gas-phase dissociative ionization e⁻ + Rh(acac)(CO) → Rh(acac)⁺ + CO + 2 e⁻, acac: acetylacetonato
functional: ωB97M-V//ωB97X-D3(BJ)
remark: not checked against measurements
thermochemical threshold at 0 K: 8.99 eV

gas-phase dissociative electron attachment e⁻ + BCl2(SMe) → BCl2⁻ + SMe
functional: PBE0-D3(BJ)//ωB97X-D3(BJ)
remark: not checked against measurements
thermochemical threshold at 0 K: 3.18 eV

electron-impact fragmentation of MoI3 gas into the cation MoI2⁺ and the atomic anion I⁻
functional: PBE0-D3(BJ)//ωB97X-D3(BJ)
remark: not checked against measurements
thermochemical threshold at 0 K: 7.76 eV

gas-phase dissociative ionization e⁻ + AlH(NMe3) → AlH⁺ + NMe3 + 2 e⁻
functional: B2GP-PLYP-D3(BJ)//ωB97X-D3(BJ)
remark: not checked against measurements
thermochemical threshold at 0 K: 8.83 eV